First-principles data

When gaseous ZrCl3(dmp)⁺ (doublet, cation of: trichloro(3-dimethylaminopropyl)zirconium) is calculated with ωB97X-D3(BJ), the Hirshfeld atomic charge of Zr is 0.64 e, the least positive Hirshfeld partial charge among the chlorine atoms is -0.12 e, the most positive Cl net atomic charge by Hirshfeld partitioning is -0.11 e, the Hirshfeld charge on the 3-dimethylaminopropyl ligand is 0.69 e, the spin population (Hirshfeld) of the zirconium atom is 0.11 and the lowest integrated spin density on a single Cl atom (Hirshfeld partitioning) is 0.00. We ran DFT-r2SCAN on V_O in a-Ga-Zn-O (Ga:Zn = 1:1) (162-atom supercell, sample 8, E_F at the CBM, referenced to ½O2) (remark: a learned potential made the glass; not checked against measurements) and found that its minimum formation energy among the sites for charge +2 is 2.35 eV and its minimum formation energy among the sites for charge 0 is 3.15 eV. We ran HSE06-D3//r2SCAN+rVV10 on NiCp2 adsorbed on hydroxylated monoclinic ZrO2(-111), with 4.5 bridging OH per nm² (coverage 0.75 × 10¹⁴ cm⁻², molecular state) (remark: not checked against measurements) and found that its adsorption energy, defined as E(adsorbate/surface) − E(surface) − E(free adsorbate) is -0.99 eV. When InGaZnO4 (R3m) containing 3.1×10²¹ cm⁻³ of Al_Zn defects (25% of Zn sites) (ordered uncharged dopants in a crystal with separate gallium and zinc layers, r2SCAN-optimized lattice of the undoped material, spin-orbit effects ignored) is calculated with HSE06 on r2SCAN geometries (remark: this method missed its lab check), the m*_e,opt is 0.616 m_e and the bare free-carrier plasmon energy is 2.62 eV.